Simulation summary

Task: estimate the DFT-r2SCAN result for CdGd2Rh2 (Immm, orthorhombic).
Answer: cell volume per atom 21.4 Å³/atom

Task: estimate the DFT-r2SCAN result for epsilon-ZrH2 (I4/mmm).
Answer: EFG tensor eigenvalue Vzz for Zr -0.59 ×10²¹ V/m², electric field gradient asymmetry η at the zirconium nucleus 0.00, abs(CQ) for Zr 2.51 MHz, highest nuclear quadrupole resonance frequency of zirconium 0.752 MHz and EFG tensor eigenvalue Vzz for H -0.01 ×10²¹ V/m²

Task: estimate the r2SCAN+rVV10 result for C9H19Cl2N3O5Pt (P-1, triclinic).
Answer: cell volume per atom 9.4 Å³/atom

Task: estimate the DFT-r2SCAN result for CrMn2S6Tl2 (C2/m, monoclinic).
Answer: density of states at the Fermi level with spin-orbit coupling 0.35 per eV per atom

Q: What does DFT-r2SCAN give for AlLa2Ni2 (Immm, orthorhombic)?
A: The elastic stiffness constant C11 is 121 GPa, the elastic stiffness constant C12 is 47.5 GPa, the elastic stiffness constant C13 is 71.5 GPa, the elastic stiffness constant C22 is 104 GPa, the elastic stiffness constant C23 is 50.0 GPa and the elastic stiffness constant C33 is 102 GPa.

Q: What does DFT-r2SCAN give for LaO12Ta4 (Im-3m, cubic)?
A: The R at λ = 450 nm is 15 %, the R at λ = 550 nm is 13 %, the R at λ = 633 nm is 12 % and the R at λ = 650 nm is 12 %.

Q: What does DFT-r2SCAN give for C14 Laves phase Mg2Yb?
A: The ⟨ε2^inter⟩ (800–2500 nm) is 55.

Task: estimate the r2SCAN+rVV10 result for AgBr4K2 (P4/mmm, tetragonal).
Answer: EFG tensor eigenvalue Vzz for K 0.22 ×10²¹ V/m², electric field gradient asymmetry η at the potassium nucleus 0.68, abs(CQ) for K 0.315 MHz, highest nuclear quadrupole resonance frequency of potassium 0.169 MHz, EFG tensor eigenvalue Vzz for Ag 7.26 ×10²¹ V/m² and electric field gradient asymmetry η at the silver nucleus 0.00

Q: What does DFT-r2SCAN give for Ba2Pd2Sn (C2/c, monoclinic)?
A: The shortest Pd–Sn distance is 2.78 Å and the shortest Ba–Pd distance is 3.27 Å.

Task: estimate the r2SCAN+rVV10 shifted to the HSE06 gap result for C12H8N2O4S (C2/c, monoclinic).
Answer: zero-frequency electronic refractive index 2.01, high-frequency dielectric constant 4.04, refractive index n (λ = 589 nm) 2.24, long-wavelength birefringence 0.644, birefringence at 589 nm 0.995 and photon energy hν at the 1 per micron onset of direct absorption 2.62 eV

Task: estimate the DFT-r2SCAN result for Al2GaGe (R3m, rhombohedral).
Answer: imaginary part of the interband dielectric function at 3 eV 28 and imaginary part of the interband dielectric function at 5 eV 4.7

Task: estimate the r2SCAN+U+rVV10 result for Br6CsTlW (P-31c, trigonal).
Answer: μ0M 0.066 T

Task: estimate the r2SCAN shifted to the HSE06 gap result for AsNa2S3 (C2/m, monoclinic).
Answer: zero-frequency electronic refractive index 2.11, high-frequency dielectric constant 4.44, refractive index n (λ = 589 nm) 2.21, long-wavelength birefringence 0.140, birefringence at 589 nm 0.122 and Abbe number (νd) 13

Task: estimate the r2SCAN+U+rVV10 result for C14H28CoN2O12 (P-1, triclinic).
Answer: elastic stiffness constant C45 0.3 GPa, elastic stiffness constant C46 0.0 GPa and elastic stiffness constant C56 0.2 GPa

Q: What does r2SCAN+rVV10 give for La6S3Se2Te (C2/m, monoclinic) (remark: metallic, and in good metals electrons carry most of the heat)?
A: The B/G is 2.00, the longitudinal wave speed cL is 4.58 km s⁻¹, the transverse speed of sound is 2.51 km s⁻¹, the average acoustic velocity is 2.79 km s⁻¹, the ΘD is 275 K and the κL,min is 0.58 W/(m·K).

Task: estimate the DFT-r2SCAN result for GaPtSrZn (R3m, rhombohedral).
Answer: occupation n_5d per Pt atom 9.2, centre of gravity of the occupied Pt 5d states with respect to the Fermi energy -3.53 eV, occupation n_3d per Zn atom 10, centre of gravity of the occupied Zn 3d states with respect to the Fermi energy -7.57 eV, occupation n_4s per Ga atom 1.4 and centre of gravity of the occupied Ga 4s states with respect to the Fermi energy -6.91 eV

Q: What does DFT-r2SCAN give for Hg2Li3Tl (P4/mmm, tetragonal)?
A: The average volume of lithium atoms by Bader partitioning is 3.7 Å³, the average volume of mercury atoms by Bader partitioning is 33.1 Å³ and the average volume of thallium atoms by Bader partitioning is 35.1 Å³.

Task: estimate the DFT-r2SCAN result for GeNi9Pt2 (P4/mmm, tetragonal).
Answer: computed band gap Eg 0.00 eV

Task: estimate the DFT-r2SCAN result for Ba8IrPdPt2 (Cmmm, orthorhombic).
Answer: perceptual lightness L* 68, a* coordinate in CIELAB color space 6, CIELAB yellow-blue coordinate b* 10 and chroma in the CIE L*a*b* colour space 12

Task: estimate the DFT-HSE06 result for PaHI2 (P63/mmc).
Answer: computed min. direct gap 0.38 eV

Task: estimate the DFT-r2SCAN result for Cs2AgPbF6 (Fm-3m).
Answer: formation energy per atom -2.40 eV per atom

Q: What does r2SCAN+U give for NiSeO2 (P1)?
A: The energy above the ground-state hull is 327 meV/atom and the theoretical density is 4.79 g/cc.

Q: What does r2SCAN+rVV10 give for Br10NRe2Tl3 (I4/mmm, tetragonal)?
A: The net magnetization is 0.00 Bohr magnetons per atom.

Task: estimate the r2SCAN+rVV10 result for CdHgI4In2 (C2/m, monoclinic).
Answer: average volume of mercury atoms by Bader partitioning 34.8 Å³, average volume of cadmium atoms by Bader partitioning 18.8 Å³, average volume of indium atoms by Bader partitioning 27.6 Å³ and average volume of iodine atoms by Bader partitioning 42.0 Å³